## hexagonal-diamond germanium
DFT (PBE) results
bulk modulus: 60 GPa
experimental value: Ge (Fd-3m): bulk modulus = 77.2 GPa

## YPtBi [F-43m]
r2SCAN meta-GGA results
bulk modulus: 97 GPa

## aluminum, starting from cubic close packing
DFT-LDA results
bulk modulus: 84 GPa
experimental value: bulk modulus = 75.5 GPa (293 K, 99.99% purity)

## fcc cobalt
revPBE results
bulk modulus: 207 GPa
experimental value: bulk modulus = 187 GPa (fcc)